First-principles data

compound	case	functional	average length of the stretching bonds [Å]	Cartesian interatomic force constant along the bond [eV/Å²]
α-cristobalite SiO2(101) with 4.9 single silanols per nm²	band of the symmetric C-H stretch of CH3 bonded to Si (3 modes per cell) at the reacting site before the step O-SiMe3* + SiH2Cl2 → O-SiH2Cl* + SiMe3Cl (earlier: SiMe3(NMe2) binds at O-H and loses NMe2 as HNMe2), 1.6 nm² cell	r²SCAN+rVV10	1.095	30.0